With HSE06 hybrid DFT, we obtain for Ga2AlB3N2As4 [No. 8] a mixing energy relative to GaB2NAs2 and GaAl2NAs2 in the P3m1 structure of 106.8 meV/atom.